Computed values

Within PBEsol, the (100) surface of Ru2GeSi (P21) (9.5 Å film) is found to have a mean distance to the nearest neighbour of 2.432 Å, a distance between the film's outermost nuclei of 8.060 Å and a shortest distance between two atoms of 2.376 Å.

c-BP(110) (20.8 Å slab) was studied in r2SCAN+D3(BJ), where its electron affinity equals 5.1 eV.

The (100) surface of HfTiC (Cmmm) (3.5 Å film) was studied in PBE, where its surface energy equals 2.2 J/m2.

rhombohedral Ga2CO (R3m) was studied in MACE-MPA-0 (machine-learned potential), where its elastic constant C44 equals 51.68 GPa.

Within LDA, monoclinic VTi5N6 (C2/m) (remark: doubtful: it includes the strain energy of another functional's geometry) is found to have a formation energy of -2.0 eV/atom.

trigonal In5AlN6 (P31m) was studied in PBE, where its volume equals 15 Å³/atom.

cubic GaAs(110) (4.1 Å slab) was studied in HSE06@PBE, where its theoretical band gap equals 2.1 eV. Measurements on bulk GaAs (cubic, F-43m) find a band gap of 1.4 eV (298 K).

Within rSCAN, a slab model of the (11-20) surface of AgAu (slab thickness of about 7 Å) (remark: doubtful) is found to have a density of states within about 0.2 eV of the Fermi level of 0.317 states/eV per atom.

Within r2SCAN, a slab model of the (010) surface of CoFe2 (film thickness ~8 Å, {110}-oriented with respect to the parent cubic axes, Ru in place of the outermost Fe) (remark: doubtful) is found to have a work function of 4.8 eV.

trigonal BiCs3SbBr9 (P3m1) was studied in PBE, where its lattice constant a equals 8.177 Å and its lattice constant c equals 10.01 Å.

A Cu(i)^0 center in monoclinic SnPb2O3 (P21/m) (24-atom host supercell) was studied in rev-vdW-DF2, where its theoretical widest gap near the Fermi level equals 0.306 eV and its theoretical gap between filled and empty levels equals 0.000 eV.

Within PBE, a Ge(Li)^0 center in hexagonal HfSrLi2Ge2 (P-62m) (36 atoms per supercell, pure elements as reference) (remark: doubtful) is found to have a formation energy of 0.6 eV.

Within SevenNet-l3i5 (machine-learned potential), monoclinic AlGa4As2P2Sb (Cm) is found to have a formation energy of -0.3 eV/atom.

Within MACE-MPA-0 (machine-learned potential), orthorhombic TiGe3O8 (Immm) is found to have a formation energy of -2.1 eV/atom.

Within LAK, a Pb(In) center (next to 1 As and 3 P) in trigonal AlIn2PAs2 (P3m1) (1/8 substitution) (remark: doubtful: the moment doesn't fit the electron count, so bands are partly filled on this k-mesh) is found to have a net spin moment of the cell of 0.778 μB and a largest spin moment on one atom of 0.113 μB.

tetragonal CuO(101) (P42/mmc) (5.0 Å slab) was studied in vdW-DF-cx, where its work function equals 5.7 eV. When CuO (C2/c) is measured, the work function is 5.34 eV (photoemission).

ZrSiO4 (I41/amd) was studied in LDA, where its theoretical band gap equals 4.8 eV. Experimentally, it has a band gap of 6.5 eV (body-centred tetragonal, approximate experimental value).

A Ge(As) center in trigonal RhAsI (P3m1) (1/9 substitution) was studied in rev-vdW-DF2 (remark: doubtful: it includes the strain energy of another functional's geometry), where its substitution energy equals 0.2 eV.

Within PBEsol, ferroelectric NaNO2(010) (10.8 Å slab) is found to have an ionization energy of 6.3 eV.

Within PBEsol, tetragonal VNb2TaO10 (P-4) is found to have a lattice constant a of 6.846 Å and a lattice constant c of 4.054 Å.

Within PBE, orthorhombic FeNi (Cmmm) is found to have a theoretical band gap of 0.0 eV.

Within PBEsol, the (10-10) surface of CaAgP (P-62m) (6.0 Å film) is found to have a surface energy of 1.2 J/m2.

Within PBE, WRuSi (P-62m) is found to have a lattice constant a of 6.176 Å, a lattice constant c of 3.867 Å, a density of 12.21 g/cm³, a mean distance to the nearest neighbour of 2.450 Å and a mean distance from Si to its 3 nearest neighbours of 2.393 Å.

A neutral Pd vacancy in Heusler LiPd2Ge (Fm-3m) (32-atom cell, from the pure elements) was studied in LDA (remark: doubtful: it includes the strain energy of another functional's geometry), where its formation energy equals 0.9 eV.